We ran MACE-MPA-0 (machine-learned potential) on MgYAg2 intermetallic in P63/mmc and found that its formation energy from the elements is -0.3 eV atom⁻¹.